We ran HSE06 on the Cr<sub>Si</sub> defect in 3C-SiC (3C polytype, charge +1, spin 1/2, about D2d symmetry, nucleus: Si with 4 C at 1.88 to 1.89 Å, 4.36 Å from the atom with the most spin, mean of 4 alike) (remark: the isotropic part lacks core polarization) and found that its isotropic ²⁹Si hyperfine coupling a is -0.79 MHz and its axial ²⁹Si hyperfine coupling b (A∥ = a + 2b) is -0.23 MHz.

We ran PBEsol on HSE06 geometries on C on Si's site next to Te on Si's site in diamond cubic Si (space group Fd-3m) (charge +1, spin 1/2, about C3v symmetry, nucleus: Si with 4 Si at 2.35 to 2.36 Å, 5.51 Å from the atom with the most spin, mean of 3 alike) (remark: sensitive to the k-mesh; the isotropic part lacks core polarization) and found that its isotropic ²⁹Si hyperfine coupling a is -7.09 MHz and its axial ²⁹Si hyperfine coupling b (A∥ = a + 2b) is -1.34 MHz.

We ran PBEsol on HSE06 geometries on a nearest-neighbor Si<sub>N</sub>–Si<sub>N</sub> pair in β-Si<sub>3</sub>N<sub>4</sub> (charge -1, spin 1/2, on the N site with 3 Si at a mean 1.73 Å and the N site with 3 Si at a mean 1.73 Å, about C1 symmetry, nucleus: Si with 4 Si at 2.17 to 2.25 Å, part of the defect, 2.17 Å from the atom with the most spin) (remark: this charge is never the stable one; the isotropic part lacks core polarization) and found that its isotropic ²⁹Si hyperfine coupling a is -8.12 MHz and its axial ²⁹Si hyperfine coupling b (A∥ = a + 2b) is -1.59 MHz.